{"formula": "3C-silicon carbide", "case": "Na(Si), neutral, 3 unpaired electrons", "xc": "r2SCAN + T-matrix and Boltzmann transport", "remark": "this method missed its lab check; leaves out scattering by the defect's spin or reorientation; may not be converged in the phonon mesh; the change in the bonds probably reaches beyond the atoms calculated", "lattice thermal conductivity at 300 K for a defect concentration of 1 × 10¹⁷ cm⁻³ [W/(m K)]": 503, "lattice thermal conductivity κ_L (300 K, 1e18 defects/cm³) [W/(m K)]": 484, "phonon thermal conductivity at 300 K and a defect density of 1 × 10¹⁹ cm⁻³ [W/(m K)]": 396, "lattice thermal conductivity at 300 K for a defect concentration of 1 × 10²⁰ cm⁻³ [W/(m K)]": 223}
{"formula": "cubic boron nitride", "case": "Si(N), charge +2, 3 unpaired electrons, no free-carrier scattering, 1e20 defects/cm³", "xc": "r2SCAN + T-matrix and Boltzmann transport", "remark": "this method missed its lab check on dopants that give free carriers; the defect's scattering is probably a little low; leaves out scattering by the defect's spin or reorientation", "κ_L (300 K, defect IFC perturbation only) [W/(m K)]": 466}
{"formula": "MgO (magnesium oxide)", "case": "P(O), charge -1, no free-carrier scattering, 1e20 defects/cm³", "xc": "HSE06 (partly with r2SCAN force constants) + T-matrix and Boltzmann transport", "remark": "the same calculation in r2SCAN missed its lab check on dopants that give free carriers; the defect's scattering is probably a little low", "κ_L (300 K, defect IFC perturbation only) [W/(m K)]": 38.9}
{"formula": "GaP (gallium phosphide)", "case": "Si(Ga), charge +1, no free-carrier scattering", "xc": "r2SCAN + T-matrix and Boltzmann transport", "remark": "this method missed its lab check on dopants that give free carriers; the defect's scattering is probably a little low", "lattice thermal conductivity at 300 K for a defect concentration of 1 × 10¹⁷ cm⁻³ [W/(m K)]": 104, "lattice thermal conductivity κ_L (300 K, 1e18 defects/cm³) [W/(m K)]": 103, "phonon thermal conductivity at 300 K and a defect density of 1 × 10¹⁹ cm⁻³ [W/(m K)]": 98.6, "lattice thermal conductivity at 300 K for a defect concentration of 1 × 10²⁰ cm⁻³ [W/(m K)]": 72.5, "κ_ph (T = 300 K, n_def = 1 × 10²¹ cm⁻³) [W/(m K)]": 31.5}